Computed values

Task: estimate the r2SCAN+rVV10 result for the band of the symmetric C-H stretch of CH3 bonded to O (2 modes per cell) at the reacting site after the step O-Hf(OMe)3* + H2S → O-Hf(OMe)2(SH)* + MeOH (earlier: Hf(OMe)4 monomer binds at O-H and loses OMe as MeOH) on α-cristobalite SiO2(101) with 4.9 single silanols per nm² (1.6 nm² cell) (remark: the product may have lower forms).
Answer: mean length of the stretching bonds 1.095 Å and Cartesian force constant between the bond's two atoms (along the bond) 29.3 eV/Å²